{"formula": "amorphous In-Ga-Zn-O (In:Ga:Zn = 2:1:1)", "case": "In atom (bonded to 5 O; 3.51 Å from the defect) at an O vacancy holding one H (charge -1; as H on metal; the missing O was bonded to 1 In, 1 Ga and 1 Zn; nearest metals Ga at 1.5 Å, In at 1.8 Å, Zn at 2.1 Å, In at 3.6 Å and In at 3.6 Å)", "xc": "LAK on r²SCAN geometries", "remark": "such values missed their lab check, which had only other elements; a learned potential made the glass; it may ionize in a larger cell; metals trap two of the electrons, and in HSE06 such forms are almost never as stable as charge +1", "¹¹⁵In nuclear quadrupole coupling constant (C_Q) [MHz]": 175}
{"formula": "monoclinic HfO2", "sg": "P2_1/c", "case": "complex formed by a silicon-on-hafnium substitution and an interstitial lithium atom, charge 0, spin 1/2, about C1 symmetry, nucleus: O with 1 Li at 2.04 Å and 3 Hf at 2.10 to 2.15 Å, 2.87 Å from the atom with the most spin", "xc": "HSE06", "remark": "this charge is never the stable one", "isotropic ¹⁷O hyperfine constant A_iso [MHz]": -33.7, "anisotropic part b of the ¹⁷O hyperfine interaction (A∥ = a_iso + 2b) [MHz]": -5.06, "nuclear quadrupole coupling constant of ¹⁷O [MHz]": 1.38, "nuclear quadrupole coupling asymmetry η": 0.70, "N↑ − N↓ in the atom's Voronoi cell [electrons]": 0.042, "net s-electron spin within the atom's projector augmented-wave sphere [electrons]": 0.004}